PBEsol gives neutral Si(Ta) in HfSi₂Ta₂W (#42) (36-atom simulation cell) a near-Fermi-level density of states (DOS, window half-width ≈ 0.4 eV) of 0.593 states/eV per atom.